DFT-r2SCAN gives Pd4Au3Sn (I4/mmm) an atomic volume of 16.5 Å3/atom.
DFT-PBEsol gives Ba3RhC3N3 (P63/m) an atomic volume of 20.9 Å3/atom.
MACE-MPA-0 (machine-learned potential) predicts that PdPtBa2 (P2_1/m, No. 11) has an atomic volume of 31.3 Å3/atom.
DFT-PBEsol predicts that Cd4Na4As3P (P-43m, No. 215) has an atomic volume of 22.5 Å3/atom.
DFT-r2SCAN gives SnAuBa (P6_3/mmc, No. 194) an atomic volume of 32.2 Å3/atom.
PET-MAD-S 1.6 (machine-learned potential) predicts that InZrN2 (P4/nmm, No. 129) has an atomic volume of 12.5 Å3/atom.
DFT-r2SCAN predicts that AuAg5Pd2Hf4 (I4mm, No. 107) has an atomic volume of 17.9 Å3/atom.
DFT-r2SCAN gives NaPrO2 (I41/amd) an atomic volume of 15.2 Å3/atom.
DFT-PBEsol gives Ti2CrIr (P4/mmm) an atomic volume of 13.9 Å3/atom.
DFT-PBEsol gives Ag3CuPt6W2 (I4mm, No. 107) an atomic volume of 15.2 Å3/atom.
SevenNet-0 (machine-learned potential) predicts that AuNb5 (P-1, No. 2) (remark: doubtful: it relaxed to a cell whose proportions differ from the given one's by over 8%) has an atomic volume of 18.3 Å3/atom.
DFT-PBEsol predicts that Ni3In (Pm-3m) has an atomic volume of 12.5 Å3/atom.